Calculated properties

We ran GGA-PBEsol on Co2V2O7 (space group C2/m) and found that its lowest optical phonon at the zone centre (negative if imaginary) is 72.18 cm⁻¹.